## TiPd2Cd (space group P4/mmm)
PET-OMAD-S (machine-learned potential) results
remark: doubtful: the cell is unstable against strain in DFT
C44: 66.87 GPa
isotropic Poisson ratio (VRH): 0.403

## NaRhCl₆ (space group R-3, no. 148)
SevenNet-0 (machine-learned potential) results
remark: doubtful: it relaxed to a cell whose proportions differ from the given one's by over 8%
C44: 4.47 GPa
isotropic Poisson ratio (VRH): 0.347
longitudinal sound velocity v_l (polycrystalline): 2.719 km s⁻¹
transverse acoustic velocity v_T in polycrystalline form: 1.317 km s⁻¹
θ_D from elastic constants: 147.8 K

## ZrCu₄ZnAl₂ (space group P4/mmm, no. 123)
MACE-MPA-0 (machine-learned potential) results
C44: 72.06 GPa
isotropic Poisson ratio (VRH): 0.321
longitudinal sound velocity v_l (polycrystalline): 5.382 km s⁻¹
transverse acoustic velocity v_T in polycrystalline form: 2.762 km s⁻¹
θ_D from elastic constants: 378.5 K

## CdMoN2 (space group P63mc)
PET-OMat-S (machine-learned potential) results
C44: 44.82 GPa
isotropic Poisson ratio (VRH): 0.308
longitudinal sound velocity v_l (polycrystalline): 5.776 km s⁻¹
transverse acoustic velocity v_T in polycrystalline form: 3.040 km s⁻¹
θ_D from elastic constants: 440.0 K

## Ti₃ZnAl₂ (space group P4/mmm, no. 123)
MACE-MPA-0 (machine-learned potential) results
C44: 110.8 GPa
isotropic Poisson ratio (VRH): 0.272
longitudinal sound velocity v_l (polycrystalline): 6.807 km s⁻¹
transverse acoustic velocity v_T in polycrystalline form: 3.810 km s⁻¹
θ_D from elastic constants: 501.6 K

## Ga2AlN2As (space group P3m1)
MACE-MPA-0 (machine-learned potential) results
C44: 41.02 GPa
isotropic Poisson ratio (VRH): 0.319
empirical Vickers hardness estimate: 6.731 GPa
longitudinal sound velocity v_l (polycrystalline): 5.715 km s⁻¹
transverse acoustic velocity v_T in polycrystalline form: 2.949 km s⁻¹
θ_D from elastic constants: 402.7 K

## Ca2ScAg3 (space group P4/mmm)
PET-OMat-S (machine-learned potential) results
C44: 21.62 GPa
isotropic Poisson ratio (VRH): 0.322
longitudinal sound velocity v_l (polycrystalline): 3.669 km s⁻¹
transverse acoustic velocity v_T in polycrystalline form: 1.879 km s⁻¹
θ_D from elastic constants: 217.8 K

## CrGeN₂ (space group P6₃/mmc, no. 194)
PET-OMat-S (machine-learned potential) results
C44: 124.8 GPa
isotropic Poisson ratio (VRH): 0.214
longitudinal sound velocity v_l (polycrystalline): 7.505 km s⁻¹
transverse acoustic velocity v_T in polycrystalline form: 4.527 km s⁻¹
θ_D from elastic constants: 684.1 K

## ZrRhNiIn (space group F-43m)
DFT (PBEsol) results
C44: 72.79 GPa
isotropic Poisson ratio (VRH): 0.386
longitudinal sound velocity v_l (polycrystalline): 4.871 km s⁻¹
transverse acoustic velocity v_T in polycrystalline form: 2.101 km s⁻¹
θ_D from elastic constants: 280.4 K

## Sc₂PdRh (space group P4/mmm, no. 123)
PET-OMAD-S (machine-learned potential) results
C44: 53.02 GPa
isotropic Poisson ratio (VRH): 0.356
longitudinal sound velocity v_l (polycrystalline): 4.901 km s⁻¹
transverse acoustic velocity v_T in polycrystalline form: 2.314 km s⁻¹
θ_D from elastic constants: 303.0 K

## Pt₄GaSn (space group P4/mmm, no. 123)
MACE-MPA-0 (machine-learned potential) results
C44: 40.80 GPa
isotropic Poisson ratio (VRH): 0.390

## Ca2CoO3 (space group P-3m1)
HSE06 hybrid DFT results
C44: 77.76 GPa
maximum site-projected spin moment: 2.720 Bohr magnetons
isotropic Poisson ratio (VRH): 0.301
longitudinal sound velocity v_l (polycrystalline): 7.144 km s⁻¹
transverse acoustic velocity v_T in polycrystalline form: 3.808 km s⁻¹
θ_D from elastic constants: 550.3 K